Computed values

a (0001)-oriented MgNi₂Cu₃ surface in R3̄m (6.3 Å thick film) was studied in DFT-r2SCAN, where its average nearest-neighbor distance equals 2.469 angstrom, its slab thickness d between the centres of the outermost atoms equals 4.791 angstrom and its minimum interatomic distance equals 2.444 angstrom.
Within DFT-r2SCAN, a (010)-oriented OsBiSe surface in P2₁/c (16.0 Å thick film) is found to have an average nearest-neighbor distance of 2.522 angstrom, a slab thickness d between the centres of the outermost atoms of 14.89 angstrom and a minimum interatomic distance of 2.352 angstrom.
The (11-20) surface of Cd2HgSSe2 in P3m1 (6.4 Å film) was studied in DFT-HSE06, where its average nearest-neighbor distance equals 2.554 angstrom, its slab thickness d between the centres of the outermost atoms equals 4.746 angstrom and its minimum interatomic distance equals 2.464 angstrom.
The (101̄0) surface plane of PbSe (lead(II) selenide) in P6₃/mmc (7.3 Å thick film) was studied in DFT-r2SCAN, where its average nearest-neighbor distance equals 2.885 angstrom, its slab thickness d between the centres of the outermost atoms equals 5.968 angstrom and its minimum interatomic distance equals 2.853 angstrom.
The (001) surface of Y5InSe4 in I4/m (8.7 Å film) was studied in DFT-r2SCAN, where its average nearest-neighbor distance equals 2.854 angstrom, its slab thickness d between the centres of the outermost atoms equals 6.455 angstrom and its minimum interatomic distance equals 2.769 angstrom.
Within DFT-r2SCAN, a (110)-oriented Sn₃AsTe₂ surface in I4/mmm (6.1 Å thick film) is found to have an average nearest-neighbor distance of 2.850 angstrom, a slab thickness d between the centres of the outermost atoms of 3.311 angstrom and a minimum interatomic distance of 2.721 angstrom.
A (100)-oriented film of LaPtRhGe₂ (thickness ≈ 8 Å, indices referred to the ordered cell, Ru substituted for the outermost Pt) was studied in DFT-PBEsol, where its average nearest-neighbor distance equals 2.569 angstrom, its thickness excluding van der Waals radii equals 6.806 angstrom and its distance from a substituent to the closest unsubstituted atom of the slab equals 2.453 angstrom.
a (112̄0)-oriented Zr₃NbGa₂C₂ surface in P3m1 (8.1 Å thick film) was studied in DFT-r2SCAN, where its average nearest-neighbor distance equals 2.283 angstrom, its slab thickness d between the centres of the outermost atoms equals 6.661 angstrom and its minimum interatomic distance equals 2.066 angstrom.
Within rev-vdW-DF2, a nanosheet of WSTe in P6₃mc (2 monolayers) is found to have an average nearest-neighbor distance of 2.534 angstrom, a thickness excluding van der Waals radii of 10.04 angstrom and an average spacing between adjacent layers of 6.632 angstrom.
Within DFT-PBEsol, a (001)-oriented CrCo₄ surface in I4/m (3.4 Å thick film) (remark: doubtful: the cells may differ in a second way, such as a distortion that only some of them made, so their differences needn't come from the stated change) is found to have an average nearest-neighbor distance of 2.327 angstrom, a slab thickness d between the centres of the outermost atoms of 2.297 angstrom and a minimum interatomic distance of 2.258 angstrom.
a (010)-oriented V₃W₃Cr₂ surface in Immm (10.7 Å thick film) was studied in DFT-r2SCAN, where its average nearest-neighbor distance equals 2.541 angstrom, its slab thickness d between the centres of the outermost atoms equals 8.617 angstrom and its minimum interatomic distance equals 2.463 angstrom.
a (100)-oriented Mg₃Ge₂ surface in P4₃2₁2 (8.0 Å thick film) was studied in DFT-r2SCAN, where its average nearest-neighbor distance equals 2.695 angstrom, its slab thickness d between the centres of the outermost atoms equals 7.700 angstrom and its minimum interatomic distance equals 2.594 angstrom.
Within DFT-r2SCAN, the (112̄0) surface plane of VGe₂ (vanadium digermanide) in P6₂22 (4.0 Å thick film) is found to have an average nearest-neighbor distance of 2.474 angstrom, a slab thickness d between the centres of the outermost atoms of 2.573 angstrom and a minimum interatomic distance of 2.316 angstrom.
Within DFT-HSE06, the (110) surface plane of NiMoO₄ (nickel molybdate) in Cmcm (9.4 Å thick film) is found to have an average nearest-neighbor distance of 1.789 angstrom, a slab thickness d between the centres of the outermost atoms of 7.848 angstrom and a minimum interatomic distance of 1.713 angstrom.
Within DFT-r2SCAN, a (101)-oriented Rh₅AgIn₄ surface in P4/mmm (12.5 Å thick film) is found to have an average nearest-neighbor distance of 2.689 angstrom, a slab thickness d between the centres of the outermost atoms of 11.75 angstrom and a minimum interatomic distance of 2.589 angstrom.
Within DFT-PBEsol, a (101)-oriented film of Ti₂WSi₂ (thickness ≈ 11 Å, indices referred to the ordered cell, Zr substituted for the outermost Ti) is found to have an average nearest-neighbor distance of 2.468 angstrom, a thickness excluding van der Waals radii of 10.02 angstrom and a distance from a substituent to the closest unsubstituted atom of the slab of 2.563 angstrom.
Within DFT-r2SCAN, the (110) surface of TlInF3 in C2/m (12.5 Å film) is found to have an average nearest-neighbor distance of 2.202 angstrom, a slab thickness d between the centres of the outermost atoms of 11.65 angstrom and a minimum interatomic distance of 2.082 angstrom.
The (11-20) surface of SnGe4S3Te2 in R3m (4.0 Å film) was studied in DFT-PBEsol, where its average nearest-neighbor distance equals 2.514 angstrom, its slab thickness d between the centres of the outermost atoms equals 2.285 angstrom and its minimum interatomic distance equals 2.408 angstrom.
A nanosheet of Ti₂PSe₂ in R3̄m (2 monolayers) was studied in r²SCAN+D3(BJ), where its average nearest-neighbor distance equals 2.502 angstrom, its thickness excluding van der Waals radii equals 14.87 angstrom and its average spacing between adjacent layers equals 8.926 angstrom.
a (110)-oriented TiPt₂Cu surface in P4/mmm (9.1 Å thick film) was studied in DFT-r2SCAN, where its average nearest-neighbor distance equals 2.604 angstrom, its slab thickness d between the centres of the outermost atoms equals 7.103 angstrom and its minimum interatomic distance equals 2.557 angstrom.
a (010)-oriented TaV₂N surface in C2/m (4.4 Å thick film) was studied in DFT-r2SCAN, where its average nearest-neighbor distance equals 2.034 angstrom, its slab thickness d between the centres of the outermost atoms equals 2.283 angstrom and its minimum interatomic distance equals 1.975 angstrom.
The (100) surface of BaNi2Si in Pmmn (8.0 Å film) was studied in DFT-r2SCAN, where its average nearest-neighbor distance equals 2.481 angstrom, its slab thickness d between the centres of the outermost atoms equals 7.100 angstrom and its minimum interatomic distance equals 2.264 angstrom.
Within DFT-r2SCAN, a (001)-oriented LaRhSn₂ surface in Cmcm (6.9 Å thick film) is found to have an average nearest-neighbor distance of 2.800 angstrom, a slab thickness d between the centres of the outermost atoms of 4.973 angstrom and a minimum interatomic distance of 2.584 angstrom.
The (101) surface of Zr2Ge in I4/mcm (8.3 Å film) was studied in DFT-r2SCAN, where its average nearest-neighbor distance equals 2.793 angstrom, its slab thickness d between the centres of the outermost atoms equals 6.759 angstrom and its minimum interatomic distance equals 2.698 angstrom.